Simulation summary

formula, system, method, remark, result
HCl on Si(111) terminated by one OH group per surface Si atom, "molecular adsorption, coverage 0.87 nm⁻²", rev-vdW-DF2//r²SCAN+rVV10, "not checked against measurements; partly dissociated, with a bond stretched by over 18%; an idealized termination", adsorption energy (negative if bound) -0.54 eV
"AlCl3 on p(2×1)-O/W(110), 0.5 ML O in threefold hollows", "molecular adsorption, coverage 0.88 nm⁻²", RPA@PBEsol//r²SCAN+rVV10, "not checked against measurements; counts from the monomer, though the vapour can be largely dimers; at best metastable, as a reacted form is lower in r2SCAN+rVV10", adsorption energy (negative if bound) -1.71 eV
H2S on a fluorinated rutile TiO2(110) slab with 5.2 terminal and 5.2 bridging F per square nanometre, "molecular adsorption, coverage 0.87 nm⁻²", r²SCAN+rVV10, "not checked against measurements; the gap nearly closes, so it's sensitive to the cell and method; depends on the slab's thickness; the surface is metastable, as it has a lower form", adsorption energy (negative if bound) -0.23 eV
SiF2 adsorbed on Ir(111), -, optB88-vdW//rev-vdW-DF2, the same calculation in rev-vdW-DF2 missed its lab check, adsorption energy E_ads (negative = bound) -3.11 eV; formation energy w.r.t. HF(g) + SiH4(g) + H2(g) -4.31 eV